compound	symmetry	system	functional	remark	d(F–F) (most elongated F–F bond, shear strain γ = 24.5%) [Å]	d(F–F) (most elongated F–F bond, shear strain γ = 28%) [Å]	d(F–F) (most elongated F–F bond, shear strain γ = 31.5%) [Å]
SrF2	Fm-3m, cubic	fluorite phase, (001)[110] shear deformation with the remaining strain components free to relax	r²SCAN	past the first instability in r2SCAN	3.207	3.316	3.441